Simulation summary

| Crystal | System | Theory | Remark | Relaxation volume (charge +1, Fermi level at the valence band top) [Å³] | Relaxation volume (charge +1, Fermi level at the conduction band bottom) [Å³] | Slope of the formation energy with tensile biaxial strain in the (001) plane (charge +1, Fermi level at the valence band top) [meV/%] | Slope of the formation energy with tensile strain under uniaxial stress along [110] (charge +1, Fermi level at the valence band top, minimum over orientations) [meV/%] | Slope of the formation energy with tensile strain under uniaxial stress along [110] (charge +1, Fermi level at the valence band top, maximum over orientations) [meV/%] |
|---|---|---|---|---|---|---|---|---|
| 3C-carborundum | $\mathrm{Al_{Si}}$-$\mathrm{Vac_{C}}$ complex, most stable configuration of each charge state | HSE06 hybrid DFT | not checked against measurements | 1.5 | 1.1 | -29 | -23 | -7 |